Calculated properties

| Formula | Space group | Method | Remark | Alloy formation enthalpy from the R3m parent compounds Nb2InC and Nb2AlC [meV/atom] |
|---|---|---|---|---|
| niobium aluminum indium carbide (Nb6Al2InC3) | Cm, No. 8 | DFT-LDA | doubtful: it includes the strain energy of another functional's geometry | 8.347 |